Simulation summary

[HSE06 on r2SCAN geometries] amorphous In-Zn oxide (In:Zn = 1:1), O atom (bonded to 3 In and 1 Zn; 3.61 Å from the defect) at an O vacancy holding two H (charge 0; as two H on metals; the missing O was bonded to 2 In and 1 Zn; nearest metals Zn at 1.9 Å, In at 2.0 Å, In at 2.1 Å, In at 3.1 Å and In at 3.4 Å) (remark: such values missed their lab check; a learned potential made the glass; includes a lasting rearrangement of the glass): quadrupole coupling C_Q of ¹⁷O = 1.95 MHz
[LAK on r2SCAN geometries] a-InGaZnO (In:Ga:Zn = 1:4:1), O atom (bonded to 3 Ga; 3.71 Å from the defect) at interstitial H (charge -1; as a hydroxyl; nearest metals Ga at 2.4 Å, Zn at 2.5 Å, Zn at 2.5 Å, Ga at 2.8 Å and In at 3.0 Å) (remark: such values missed their lab check; a learned potential made the glass; it may ionize in a larger cell; metals trap two of the electrons, and in HSE06 such forms are almost never as stable as charge +1): quadrupole coupling C_Q of ¹⁷O = 4.57 MHz